First-principles data

formula; space group; method; theoretical band-gap energy [eV]
Ca3H(BH4)2As; P21; DFT-HSE06; 2.54
ordered Na0.5Li0.5WNF4; P-4, No. 81; DFT-HSE06; 4.07
BaRa2F6; P-3m1, No. 164; DFT-HSE06; 8.10
MnLiP2; P63/mmc, No. 194; DFT-r2SCAN; 0.56